DFT results

formula  symmetry  system  method  remark  result
(1 0 0) triclinic V$_{2}$AgO$_{6}$ surface  No. 2  13.8 Å film  HISS  -  maximum spin magnetic moment on a single atom 0.606 μB
trigonal K$_{2}$CuCoH$_{6}$  No. 164  -  PBEsol  -  polycrystalline shear modulus in the Voigt-Reuss-Hill approximation 16.82 GPa; aggregate Young's modulus Y (VRH) 42.49 GPa; elastic stiffness constant C$_{11}$ 46.24 GPa; elastic stiffness constant C$_{12}$ 14.67 GPa; elastic stiffness constant C$_{13}$ 1.58 GPa
(1 0 0) monoclinic Hf$_{2}$Ni$_{2}$Zn$_{3}$ surface  No. 12  12.3 Å film  LDA  -  density of states N(E) averaged over approximately E$_{F}$ ± 0.2 eV 0.677 states/eV per atom
Cs2BaI4  C2/m  (010) surface, 7.6 Å film  SG4  doubtful: it includes the strain energy of another functional's geometry  surface energy 0.18 J m⁻²
tetragonal ordered Hf$_{0.5}$Zr$_{0.5}$NiGe$_{2}$  No. 99  manganese substituting for nickel, 1 in 8  PBEsol  -  density of states N(E) averaged over approximately E$_{F}$ ± 0.4 eV 0.602 states/eV per atom
(0 0 1) orthorhombic MgRhIn$_{2}$ surface  No. 63  8.4 Å film  r2SCAN  -  average nearest-neighbor distance 2.697 angstrom; height difference between the highest and lowest nuclei in the film 7.266 angstrom; smallest interatomic separation 2.621 angstrom
(0 1 0) marcasite-type OsTe$_{2}$ surface  -  16.0 Å film  HSEsol  -  electron affinity 4.80 eV
orthorhombic Au$_{6}$Sn$_{2}$Bi$_{3}$Sb  No. 38  -  PET-OMAD-S (machine-learned potential)  -  max. Γ phonon freq. (computed cell) 128.2 cm^-1; mixing enthalpy with respect to I4/mmm Au$_{3}$SnSb$_{2}$ and I4/mmm Au$_{3}$SnBi$_{2}$ 1.186 meV atom⁻¹
B2 PdAl  No. 221  niobium substituting for palladium, 1 in 16  r2SCAN  -  density of states N(E) averaged over approximately E$_{F}$ ± 0.4 eV 0.341 states/eV per atom
(1 1 0) orthorhombic Ir$_{3}$CoSi$_{2}$ surface  No. 26  6.9 Å film  PBEsol  -  total magnetic moment per atom 0.22 μ_B/atom
(11$\bar{2}$0) hexagonal NaBeP surface  No. 194  3.7 Å film  HSE06  -  computed E$_{g}$^dir 2.715 eV
tetragonal Hf$_{2}$Ti$_{2}$BiSb  No. 107  -  SevenNet-0 (machine-learned potential)  without LO-TO splitting  maximum zone-center phonon frequency (no LO-TO splitting) 228 cm^-1